{"compound": "Ag2GeTe2S", "space_group": "Cmc21", "method": "PBE0", "ΔE_mix vs. Cmc21 Ag2GeS3 and Cmc21 Ag2GeTe3 [meV/atom]": 35.3}